DFT results

r²SCAN+rVV10 run on neptunium(IV) chloride in I41/amd, (1 0 0) surface plane, Cl termination above NpCl2 finished: outward shift δz of outer Cl atoms with respect to mid-slab = -0.22 Å